## NbMo3Se2Te6 (Cm, No. 8)
SevenNet-l3i5 (machine-learned potential) results
remark: doubtful: it includes the strain energy of another functional's geometry
enthalpy of formation: -0.40 eV atom⁻¹

## Ni2SSe (P4mm, No. 99)
PBE+D3(BJ) results
enthalpy of formation: -0.29 eV atom⁻¹

## Al3B3N4As2 (Amm2, No. 38)
PBE+D3(BJ) results
enthalpy of formation: -0.35 eV atom⁻¹

## tantalum niobium vanadium nitride (Ta2Nb2VN5) (Imm2, No. 44)
PBE results
remark: doubtful: it includes the strain energy of another functional's geometry
enthalpy of formation: -0.95 eV atom⁻¹

## SnGeO4 (P-421m, No. 113)
PBEsol results
enthalpy of formation: -1.71 eV atom⁻¹

## scandium iron nickel silicide (ScFeNiSi3) (I4/mmm, No. 139)
PBE results
enthalpy of formation: -0.55 eV atom⁻¹

## yttrium aluminum oxide (YAlO3) (R3, No. 146)
PBE results
remark: doubtful: it includes the strain energy of another functional's geometry
enthalpy of formation: -3.13 eV atom⁻¹
experimental value: YAlO3 (perovskite, Pnma): formation enthalpy = -3.7589 eV/atom (298 K)

## TlAlPAs (P3m1, No. 156)
PBEsol results
enthalpy of formation: -0.11 eV atom⁻¹

## Zr4NbO10 (Immm)
r2SCAN+D3(BJ)-ATM results
enthalpy of formation: -3.48 eV atom⁻¹

## Ti3C2Si (P63/mmc)
LAK results
remark: doubtful: it includes the strain energy of another functional's geometry
enthalpy of formation: -0.85 eV atom⁻¹

## MoSeS (P-3m1, No. 164)
r2SCAN+D3(BJ) results
enthalpy of formation: -0.89 eV atom⁻¹

## praseodymium cobalt boride (PrCo12B6) (R-3m, No. 166)
PBE results
enthalpy of formation: -0.34 eV atom⁻¹